Calculated properties

| Compound | Space group | Method | Remark | Formation energy [eV atom⁻¹] |
|---|---|---|---|---|
| Sc4Y | I4/mmm, no. 139 | DFT-r2SCAN | - | 0.07 |
| CrSrGe | P4/nmm, no. 129 | SevenNet-0 (machine-learned potential) | not the ground state | -0.26 |
| MoTiN | Pmn2_1, no. 31 | PET-OMAD-S (machine-learned potential) | - | -1.09 |
| MgSn3Se4 | Cmmm | DFT-PBEsol | - | -0.61 |
| TiTaC2 | R3m | RPA@r2SCAN | - | -0.63 |
| In6N2AsPSb2 | Cm | PET-OMAD-S (machine-learned potential) | - | 0.15 |
| ZnAgRbSe2 | Cmme, no. 67 | DFT-r2SCAN | - | -0.84 |
| Sc3YAlN5 | I4mm | DFT-PBEsol | - | -1.75 |